When thermal atomic layer deposition of Co on Co(0001) with Co[MeC(NMe)2]2 as precursor and CH3OH as co-reactant (doses: 10 Pa for 2 s then 100 Pa for 10 s, with 5 s purges, Me-amd: N,N'-dimethylacetamidinate) is calculated with a mean-field microkinetic model on rev-vdW-DF2 (worse than guessing on published processes) (remark: this model missed its lab check; may miss an oxide, with no Hubbard U; the model has no sink for the precursor's carbon, so any that stays limits growth; saturation is unsure, as dense layers rebuild the surface; no growth of Co, with solid C favoured; that may be false, as this functional puts deposition too far uphill), the net Co gain per ALD cycle at a substrate temperature of 100 °C is 0.00 atoms/nm², the net Co gain per ALD cycle at a substrate temperature of 200 °C is 0.0076 atoms/nm², the net Co gain per ALD cycle at a substrate temperature of 300 °C is 0.00 atoms/nm² and the net Co gain per ALD cycle at a substrate temperature of 400 °C is 0.00 atoms/nm².
We ran a mean-field microkinetic model on optB88-vdW//rev-vdW-DF2 (worse than guessing on published processes) on CoSi2 grown by thermal ALD on Si-terminated CoSi2(111) with the pulse sequence Co(iPr-amd)2 → SiHCl3 → H2 (doses: 10 Pa for 2 s then 100 Pa for 10 s then 100 Pa for 10 s, with 5 s purges, iPr-amd: N,N'-diisopropylacetamidinate) (remark: this model missed its lab check; growth from the precursor alone may be false; the precursor already loosens a ligand as it lands; the model has no sink for the precursor's carbon, so any that stays limits growth; saturation is unsure, as dense layers rebuild the surface; unlimited, CVD-like growth from an endless supply of gas, with solid C favoured; not yet steady) and found that its net Co gain per ALD cycle at a substrate temperature of 300 °C is 0.89 atoms/nm² and its net Si gain per ALD cycle at a substrate temperature of 300 °C is 1.5 atoms/nm².